| Compound | Symmetry | Case | Functional | Remark | Result |
|---|---|---|---|---|---|
| La2O5Te2Zr2 | I4/mmm | (101) surface, 12.2 Å thin film | r2SCAN | - | ionization potential 3.40 eV |
| Zn4SSe3 | P-4m2 | Cd substituting for Zn (next to 4 Se), 1 in 16 | LDA | doubtful: it includes the strain energy of another functional's geometry | substitution energy 0.42 eV |
| Al3In3P2Sb4 | P1 | P_Al⁰ defect (site 1 of 3), pure-element reservoirs, 24-atom supercell | WC | doubtful: it includes the strain energy of another functional's geometry | formation energy 1.87 eV |
| ScZrSnC | P-6m2 | N substituting for C, 1 in 8 | WC | - | density of states within about 0.4 eV of the Fermi level 0.340 states/eV per atom |
| Co4Ge2Hf2Si2Ta | Imm2 | - | PET-OMat-S (machine-learned potential) | - | transverse speed of sound in a polycrystal 3.170 km/s; elastic Debye temperature 435.0 K |
| As2BaNiV | I-4m2 | (100) surface, 4.0 Å thin film | PBEsol | - | net magnetic moment 0.20 μB per atom |
| BaF5Y | C2/c | La_Y defect, 1/4 substitution | PBE0 | - | calculated widest gap near the Fermi level 10.24 eV; calculated gap between filled and empty levels 10.24 eV |
| SrBeSbH | P3m1 | (11-20) surface, 4.2 Å film | PET-OMat-S (machine-learned potential) | - | surface energy 0.64 J/m² |
| Cd7Se6Te | I-4m2 | As_Se defect (site 2 of 3), 1/12 substitution | r2SCAN | - | lattice constant a 4.352 Å; lattice constant c 43.84 Å; mean distance from the doped site to its 4 nearest neighbours 2.612 Å; change in volume per atom -0.138 % |
| IrZn8 | I4/mmm | - | HISS | - | calculated band gap 0.00 eV |
| MoRu2Si3Zr3 | Cm | Nb_Zr defect (site 1 of 2), 1/9 substitution | rMS-RPBEl | doubtful: it includes the strain energy of another functional's geometry | substitution energy 0.67 eV |
| Cd6SSe5 | Cmmm | neutral H interstitial, 24-atom cell, from the pure elements | r2SCAN | - | formation energy 0.69 eV |
| yttrium(II) oxide | R-3m | V_O⁰ defect, 28-atom supercell | r2SCAN | - | calculated gap between filled and empty levels 0.000 eV |
| EuSSe | Cm | - | SOGGA | doubtful: it includes the strain energy of another functional's geometry | energy of mixing from EuSe2 and EuS2 in the Immm structure 14.99 meV/atom |
| Bi7Hf4Sb | I-42m | - | r2SCAN | - | formation energy -0.11 eV per atom |
| LiRb2Sb | Cmcm | - | PBEsol | - | formation energy -0.46 eV per atom |